DFT results

Compound & Symmetry & System & Functional & Result & measured \\
\hline
alpha-FeC₂O₄·2H₂O & - & - & r²SCAN+rVV10 & mass per unit volume 2.54 g/cm3; energy relative to the most stable decomposition products 46 meV/atom; atomisation energy per atom 4.78 eV/atom & - \\
Al₅Co & I4/mcm & - & DFT-r2SCAN & mass per unit volume 3.51 g/cm3; energy relative to the most stable decomposition products 30 meV/atom; atomisation energy per atom 4.01 eV/atom; density of states at the Fermi level 0.25 per eV per atom & - \\
LiCN & Pnma & - & DFT-r2SCAN & mass per unit volume 1.05 g/cm3; energy relative to the most stable decomposition products 308 meV/atom; atomisation energy per atom 4.99 eV/atom & density = 1.025 g/cm³ (orthorhombic) \\
Cr₃SeI₄Cl₃ & P3m1 & - & r²SCAN+rVV10 & mass per unit volume 4.53 g/cm3; energy relative to the most stable decomposition products 42 meV/atom; atomisation energy per atom 3.13 eV/atom & - \\
BeCaP & P6₃/mmc & - & DFT-r2SCAN & mass per unit volume 2.61 g/cm3; energy relative to the most stable decomposition products 95 meV/atom; atomisation energy per atom 3.96 eV/atom; density of states at the Fermi level 0.38 per eV per atom & - \\
Hg2ZnS3 & Cmc21 & - & r²SCAN+rVV10 & mass per unit volume 6.70 g/cm3; energy relative to the most stable decomposition products 32 meV/atom; atomisation energy per atom 2.52 eV/atom & - \\
ordered Ge₀.₁₂₅Si₀.₈₇₅ & R3m & - & DFT-r2SCAN & mass per unit volume 2.73 g/cm3; energy relative to the most stable decomposition products 5 meV/atom; atomisation energy per atom 4.56 eV/atom & - \\
Fe2NiSi & F-43m & - & DFT-r2SCAN & mass per unit volume 7.41 g/cm3; energy relative to the most stable decomposition products 13 meV/atom; atomisation energy per atom 4.97 eV/atom; density of states at the Fermi level 0.43 per eV per atom & - \\
Cu₉Mn₃Sc₂Sb₇ & P6̄ & - & DFT-r2SCAN & mass per unit volume 7.35 g/cm3; energy relative to the most stable decomposition products 129 meV/atom; atomisation energy per atom 3.51 eV/atom; density of states at the Fermi level 0.12 per eV per atom & - \\
BiLaOS₂ & P2₁/m & - & r²SCAN+rVV10 & mass per unit volume 6.22 g/cm3; energy relative to the most stable decomposition products -6 meV/atom; atomisation energy per atom 5.14 eV/atom & - \\
PbZr₂C & P6₃/mmc & - & DFT-r2SCAN & mass per unit volume 8.92 g/cm3; energy relative to the most stable decomposition products -37 meV/atom; atomisation energy per atom 6.24 eV/atom; density of states at the Fermi level 0.41 per eV per atom & density = 9.2 g/cm³ (M2AX (211 MAX phase), theoretical density from lattice parameters) \\
SnVNbC & P3̄m1 & no spin & DFT-r2SCAN & mass per unit volume 7.73 g/cm3; atomisation energy per atom 5.92 eV/atom; density of states at the Fermi level 0.514 per eV per atom & - \\
ordered CoGa₀.₅Al₀.₅ & P4/mmm & - & DFT-r2SCAN & mass per unit volume 7.76 g/cm3; energy relative to the most stable decomposition products -1 meV/atom; atomisation energy per atom 4.32 eV/atom; density of states at the Fermi level 0.29 per eV per atom & - \\
spinel MgY₂S₄ & - & - & DFT-r2SCAN & mass per unit volume 3.17 g/cm3; energy relative to the most stable decomposition products 11 meV/atom; atomisation energy per atom 5.30 eV/atom & MgY2S4 (α, Yb3S4 type, Pnma): density = 3.62 g/cm³ (low-temperature modification, direct density measurement) \\
Al₂SrSb₂O₇ & R32 & - & DFT-r2SCAN & mass per unit volume 4.26 g/cm3; energy relative to the most stable decomposition products 25 meV/atom; atomisation energy per atom 5.36 eV/atom & - \\
NaGeSbO₅ & C2/c & - & DFT-r2SCAN & mass per unit volume 5.00 g/cm3; energy relative to the most stable decomposition products -18 meV/atom; atomisation energy per atom 4.53 eV/atom & - \\